Simulation summary

formula, symmetry, system, theory, remark, defect formation energy [eV]
LaSc2Zn, P4/mmm, "neutral zinc monovacancy (VZn), 32-atom supercell, referenced to the pure elements", PBEsol, -, 1.74
Ag2Si2Sr, I4/mmm, "neutral silicon monovacancy (VSi), 25-atom supercell, referenced to the pure elements", PBEsol, -, 1.65
InGa4AlSb6, Pm, "neutral Al-on-Sb antisite (site 5 of 6), 24-atom cell, from the pure elements", r2SCAN+D4, doubtful: it includes the strain energy of another functional's geometry, 1.68
Ir4Sn4Sr3, I-42m, "neutral tin antisite on the strontium site (SnSr), 33-atom supercell, referenced to the pure elements", r2SCAN, -, 2.71